According to vdW-DF-cx, Al1 Ir1 Rh1 Ta1 [Pmmm, orthorhombic] has a min. optical phonon freq. at Γ (imag. as negative) of -31.06 cm-1. At the rVV10 level, ordered PtSe1.5Te0.5 [P3m1, trigonal] (1 GPa) shows an electronic DOS in a window of about ±0.2 eV centered on the Fermi energy of 0.324 states/eV per atom. According to revTPSS, VWN2 [P-62m] (remark: doubtful: it includes the strain energy of another functional's geometry) has a mixing energy relative to WN and VN in the P-6m2 structure of -91.69 meV/atom. At the hybrid DFT (HSE06) level, Lu1 Sn1 Ti1 [P4/nmm, tetragonal] shows an electronic DOS in a window of about ±0.2 eV centered on the Fermi energy of 0.656 states/eV per atom. According to DFT (r2SCAN), Mo5 Sn1 [Cmmm, orthorhombic] has an electron-phonon coupling constant λ of 0.756 and an electronic mean free path at room temperature of 2.675 nm. At the DFT (LDA) level, Ge2 S3 Sr1 [P-3m1, trigonal] shows a bulk modulus B_0 of 70 GPa. According to DFT-PBEsol, Ba3 O9 Pb1 Ta2 [P-3m1, trigonal] has a min. optical phonon freq. at Γ (imag. as negative) of -111.9 cm-1, an average electronic part of the relative permittivity of 5.128, a polarization-averaged long-wavelength refractive index of 2.264 and an optical anisotropy Δn (n_e − n_o) of -0.050. According to hybrid DFT (HSE06), B2PSb [R3m] (+1.5% biaxial strain in the (11-20) plane) has a calculated band gap E_g of 0.82 eV. According to PBEsol+U, ordered Zn0.5Cd0.5O [P4/mmm, tetragonal] (ε = +3.6% along [001], all other strain components zero) has a calculated band gap E_g of 0.00 eV. At the DFT (r2SCAN) level, Cd3 Hg2 Se2 Te3 [R3m, rhombohedral] shows a density of 6.491 g/cc, an average nearest-neighbor distance of 2.747 Å, a unit-cell parameter a of 4.528 Å, a c of 55.29 Å and an average distance from the Hg site to its 4 nearest neighbors of 2.797 Å. At the HSE06+D3 level, orthorhombic Sb2Se3 [Pnma] (-1% biaxial strain in the (100) plane) shows a calculated band gap E_g of 1.39 eV. When unstrained Sb2Se3 (orthorhombic, Pnma) is measured, the band gap is 1.2 eV. At the DFT-PBEsol level, Ag1 Ti5 [Cmmm, orthorhombic] shows an electronic DOS in a window of about ±0.2 eV centered on the Fermi energy of 1.539 states/eV per atom, a VRH shear modulus G of 33.41 GPa, an E_VRH of 91.84 GPa, a directionally averaged bare plasma frequency of 3.579 eV, a mean ρ_0 × λ over crystal directions of 9.350 10⁻¹⁶ Ω m² and a Poisson's ratio ν_H in the Hill approximation of 0.374. According to PET-OMAD-S (machine-learned potential), Mo1 O5 Sr2 [C2, monoclinic] (6 GPa) (remark: without LO-TO splitting) has a maximum zone-center phonon frequency (no LO-TO splitting) of 804 cm-1. At the DFT (LDA) level, Ca2 Ga1 O6 Pt1 [R-3, rhombohedral] (12 GPa) shows an average volume per atom of 10.3 Å3/atom. According to DFT-PBEsol, B4 Ca1 Zr1 [P6/mmm, hexagonal] has an electron-phonon resistivity at 300 K of 14.9 μΩ cm. At the DFT-PBEsol level, Al1 O4 Ru1 [P2_1/c, monoclinic] shows a total magnetic moment per atom of 0.11 μB per atom.